Simulation summary

Within r2SCAN+rVV10+SOC, PdNiSi2 [Pmm2] is found to have an average DOS within approximately ±0.2 eV of the Fermi level of 0.265 states/eV per atom and a mean carrier speed at the Fermi energy of 6.513 10⁵ m/s.

Within r2SCAN, orthorhombic Ba4AsBr2Cl3 [Imm2, no. 44] is found to have a V/N of 38.4 Å^3/atom.

Within rVV10, monoclinic CdPb2O2I2 [C2/m, no. 12] is found to have an E_form of -1.18 eV atom⁻¹.

Within vdW-DF2, tetragonal WOI4 [I4/m, no. 87] is found to have a VRH shear modulus G of 10.97 GPa, an isotropic Young's modulus in the Voigt–Reuss–Hill (VRH) scheme of 28.20 GPa and a νH of 0.285.

Within PBEsol, orthorhombic SrHfO3 (strontium hafnate) [Imma, no. 74] (lattice fixed to that of SrPtO3) (remark: without LO-TO splitting) is found to have a highest phonon wavenumber at q = 0 (without LO–TO splitting) of 895 1/cm.

Ti2MoPt [Fm-3m] was studied in LDA, where its V/N equals 14.6 Å^3/atom.

Within MACE-MPA-0 (machine-learned potential), monoclinic Al2Cu3Ni2 [C2/m, no. 12] is found to have a VRH shear modulus G of 52.68 GPa, an isotropic Young's modulus in the Voigt–Reuss–Hill (VRH) scheme of 140.7 GPa, a maximum zone-centre vibrational frequency of the computational cell of 336.6 1/cm, a νH of 0.336, a longitudinal sound velocity vl (polycrystalline) of 5.463 km/s and a vt (polycrystal) of 2.718 km/s.

rhombohedral ordered Hg0.6Zn0.4Te [R3m, no. 160] was studied in PET-MAD-S 1.6 (machine-learned potential), where its single-crystal elastic constant C44 equals 13.80 GPa, its νH equals 0.332, its longitudinal sound velocity vl (polycrystalline) equals 3.001 km/s, its vt (polycrystal) equals 1.504 km/s and its elastic-constant Debye temperature TD equals 157.1 K.

Ba3Ti2S7 [I4/mmm] was studied in LDA, where its average DOS within approximately ±0.4 eV of the Fermi level equals 0.273 states/eV per atom.

tetragonal ZnY5 [P4/mmm, no. 123] was studied in PBEsol, where its single-crystal elastic constant C33 equals 68.12 GPa, its single-crystal elastic constant C44 equals 36.90 GPa, its intraband plasma frequency ωp (isotropic average) equals 3.002 eV, its ħω_p,ab equals 3.394 eV, its c-axis Drude plasma frequency equals 1.999 eV and its ρ × λ (directional average) equals 17.20 10⁻¹⁶ Ω m².

Within PBEsol, hexagonal Ag5Pt [P-6m2, no. 187] is found to have an average DOS within approximately ±0.2 eV of the Fermi level of 0.328 states/eV per atom, a VRH shear modulus G of 46.87 GPa, an isotropic Young's modulus in the Voigt–Reuss–Hill (VRH) scheme of 126.7 GPa, a single-crystal elastic constant C11 of 225.1 GPa, a single-crystal elastic constant C12 of 122.6 GPa and a single-crystal elastic constant C13 of 86.67 GPa.

Within SCAN+rVV10, orthorhombic InTi4 [Immm, no. 71] is found to have a V/N of 17.8 Å^3/atom.

Within HSE06, Rb2PdF5 [P4/mmm] (at 2.5 GPa) is found to have an average DOS within approximately ±0.2 eV of the Fermi level of 0.053 states/eV per atom.

Within DD-PBE0, monoclinic AlSBr [C2/m, no. 12] is found to have a theoretical Eg of 5.51 eV.

monoclinic GeTiO4 [Cc, no. 9] was studied in HSE06 (remark: without LO-TO splitting), where its highest phonon wavenumber at q = 0 (without LO–TO splitting) equals 1048 1/cm.

Within PET-MAD-S 1.6 (machine-learned potential), trigonal BaSrZn2SiGa [P3m1, no. 156] is found to have a lowest q = 0 optical phonon frequency ν_opt (minus sign if imaginary) of 67.18 1/cm.